DFT results

We ran PBE0-D3(BJ) on the gas-phase reaction Si(OMe)3(SMe) → Si(OMe)3 + SMe and found that its initial-state Si-S bond length for the ligand that is lost is 2.113 Å, its sum of Wiberg-Mayer bond orders to the leaving ligand is 0.92, its relaxed bond force constant k_relaxed for the bond that dissociates is 256 N/m, its sum of Bader atomic charges over the leaving ligand in the reactant is -0.70 e and its electronic dissociation energy to frozen fragments is 395 kJ/mol.
We ran r2SCAN+rVV10 on tetragonal (P42/nmc) ZrO2 with Nb on 6.25% of the cation sites and N on 3.12% of the anion sites (stress-free, one quasi-random Zr30Nb2O62N2 cell) (remark: this method missed its lab check) and found that its average clamped static dielectric constant is 49.5, its minimum principal value of the static relative permittivity tensor at fixed strain is 18.8, its ε2^S (static, ε1^S ≤ ε2^S ≤ ε3^S, principal values) is 60.5 and its highest principal component of the static clamped-strain permittivity is 69.1.
We ran HSE06-D3(BJ)//r2SCAN+rVV10 on the reaction O-[C3H9Si]* + MoCl5 → O-MoCl4* + [C3H9Si]Cl at a full inhibitor layer of (dimethylamino)trimethylsilane (bound by SiMe3(NMe2) + H* → SiC3H9* + C2H7N; 3.0 per nm²), less one molecule per cell, on hydroxylated monoclinic ZrO2(-111), with 4.5 bridging OH per nm² (1.33 nm² cell) (remark: not checked against measurements; other bonds change too) and found that its ΔE, separated reactants → adsorbed products is -3.34 eV and its ΔE, separated reactants → separated products is -2.58 eV.
When the etch step (*O)3Si(CH3) + HF(g) + NH3(g) → (*O)3SiF + CH4(g) + NH3(g) (HF replacing CH3, with NH3 as the proton's relay) on amorphous SiO2 functionalized with Si-CH3 at 4.1 groups per nm² (surface Si with pre-reaction bonds to O of 1.62, 1.64 and 1.67 Å and to C of 1.85 Å, of which the 1.85 Å one breaks, lateral cell area 1.45 nm²) is calculated with HSE06-D3(BJ)//r2SCAN+rVV10 with a CCSD(T) cluster correction (remark: not checked against measurements; one patch of a glass that a learned potential made; one site of one small amorphous model), the total adsorption energy of the two co-adsorbed reactants (negative for exothermic adsorption) is -0.95 eV.